DFT results

formula & symmetry & system & theory & result \\
\hline
LiGeAs & #160 & - & DFT (r2SCAN) & cell parameter a 3.744 Å; lattice constant c 15.13 Å; ρ$_{calc}$ 4.191 g/cm³; average nearest-neighbor distance ⟨d$_{NN}$⟩ 2.608 Å; mean interatomic distance between arsenic and its 6 nearest neighbouring atoms 2.660 Å \\
RbHS & Cmc21 & at 3 GPa & hybrid DFT (HSE06) & theoretical energy gap 4.87 eV \\